Calculated properties

Compound & Symmetry & Case & Theory & Remark & Calculated band gap [eV] & experiment \\
\hline
NaFeO$_{6}$Cl & P312 & - & GW (G0W0@r2SCAN) & - & 1.7 & - \\
Hg$_{6}$S$_{4}$SeTe & P3m1 & - & DFT-PBEsol & - & 0.0 & - \\
Hf2SnZrSe8 & P3m1 & - & HISS & - & 1.3 & - \\
La$_{4}$CuIn & P4/mmm & - & HSE03 & doubtful: it relaxed to a cell whose proportions differ from the given one's by over 8% & 0.0 & - \\
SnFe$_{2}$I$_{6}$ & C2/m & - & rVV10 & doubtful: two programs disagree under rVV10 & 0.2 & - \\
AuFeO2 & R-3m & - & DFT-PBEsol & doubtful: it relaxed to a cell whose proportions differ from the given one's by over 8% & 0.0 & - \\
B2 VRu & - & +1.5% uniaxial strain along [111] & OFR2 & - & 0.0 & unstrained VRu (CsCl type, Pm-3m): band gap = 0 eV (a metal, no gap) \\
Na$_{3}$BiS$_{4}$ & I$\bar{4}$2m & - & hybrid DFT (HSE06) & - & 2.4 & - \\